Calculated properties

Formula & Symmetry & System & Theory & Calculated bandgap [eV] & measured \\
\hline
PtSSe$_{3}$V & No. 6 & two-dimensional (2D) nanosheet, 1L & PBE+D3(BJ) & 0.00 & - \\
LaNiSi2 & Cmcm & (001) surface, 8.2 Å film & LDA & 0.00 & - \\
Al$_{3}$Ga$_{2}$Sb$_{5}$(11$\bar{2}$0) & No. 8 & 6.5 Å slab & GGA-PBEsol & 0.00 & - \\
MoSSe$_{3}$W & No. 156 & - & rVV10 & 0.67 & - \\
Br$_{4}$PbSn & No. 12 & two-dimensional (2D) nanosheet, 1L & HSE06@PBE & 3.06 & - \\
HfNiSi & F-43m & - & GW (G0W0@PBE) & 1.19 & - \\
Cu$_{3}$Ni$_{2}$(110) & No. 139 & 5.3 Å slab & GGA-PBEsol & 0.00 & - \\
Rh$_{2}$Si$_{2}$Th(100) & No. 139 & 4.1 Å slab & r²SCAN+SOC & 0.00 & - \\
rutile HfO2 & P42/mnm & - & PBEsol0 & 6.37 & HfO2 (monoclinic, P21/c): band gap 5.8 eV \\
CeNi2GaAs & I4mm & - & r²SCAN & 0.00 & - \\
defect chalcopyrite ZnGa2Te4 & I-4 & - & HSE06@PBE & 1.80 & band gap 1.35 eV (defect chalcopyrite, 298 K) \\
CoGeNiSi(100) & No. 4 & 4.5 Å slab & LDA & 0.00 & - \\